Simulation summary

RhCo2Ir2Al5 (space group P4/mmm); r²SCAN+SOC; theoretical band gap: 0.00 eV
K2NiF4-type calcium orthogermanate (space group I4/mmm), biaxially strained by +1.5% in the (001) plane, cell otherwise fixed; LDA; theoretical band gap: 3.09 eV
hexagonal CaAuAs (space group P6₃mc); LDA; theoretical band gap: 0.00 eV
triclinic SeO₂ (selenium dioxide) (space group P1); HSE06+D3(BJ); theoretical band gap: 4.73 eV
orthorhombic BaCr₂O₅ (space group Pmmn), +4.5% [001] uniaxial strain, lateral dimensions fixed; PBEsol+DMFT; theoretical band gap: 0.43 eV
rhombohedral Cd₃S₂Se (space group R3m); r²SCAN; theoretical band gap: 1.23 eV
monoclinic C₁₀H₁₀Br₂O₂ (space group Cc), at a pressure of 2 GPa; r²SCAN0; theoretical band gap: 3.45 eV
wurtzite BP (space group P63mc), +6.75% shear strain between [1-100] and [11-20]; rSCAN; theoretical band gap: 0.36 eV [measured: unstrained BP (adamantine, F-43m): band gap 2.0 eV (300 K)]
orthorhombic CdSnZn₂O₄ (space group Pmm2); LMBJ; theoretical band gap: 1.36 eV
trigonal S (sulfur) (space group P3₂21), at a pressure of 0.5 GPa; evGW0@r²SCAN; theoretical band gap: 4.07 eV [measured: S (orthorhombic, Fddd) at ambient pressure: band gap 2.6 eV]
trigonal BaMg₂P₂O₈ (space group P-3); PBEsol; theoretical band gap: 4.91 eV
trigonal ZrTa₆Nb₂ (space group P-3m1); HSE06; theoretical band gap: 0.00 eV
trigonal CoAu₃In₄ (space group P-3m1); HSE06; theoretical band gap: 0.00 eV
rhombohedral NaScTi₂O₆ (space group R3), cell parameters taken from NaScPb₂O₆; DD-r²SCANH; theoretical band gap: 5.60 eV
monoclinic Zr₂TaS₆ (space group C2/m); optB86b-vdW; theoretical band gap: 0.00 eV
tetragonal Hf₄PtGa (space group I422); MS-B86bl; theoretical band gap: 0.00 eV
Zr3SeTe5 (space group P3m1); HSE06+D3(BJ); theoretical band gap: 0.00 eV
Sr2RhPtSi2 (space group P-4m2), on the lattice of Sr2RhCoSi2; PBEsol+DMFT; theoretical band gap: 0.00 eV
tetragonal MgC₂ (magnesium acetylide) (space group P4₂/mnm); PBEsol; theoretical band gap: 2.31 eV
monoclinic Ag₂YGaGeO₆ (space group C2), cell parameters taken from Ag₂InGaGeO₆; HSE06; theoretical band gap: 2.77 eV
monoclinic KInAs (space group C2/m), cell parameters taken from RbInAs; PBEsol; theoretical band gap: 0.23 eV
orthorhombic Nb₃Mo₅ (space group Imm2); HSE06; theoretical band gap: 0.00 eV
trigonal NaTlZn₂P₂ (space group P-3m1); B3LYP; theoretical band gap: 1.52 eV
tetragonal CaRuPtSi₂ (space group I-4m2); TM; theoretical band gap: 0.00 eV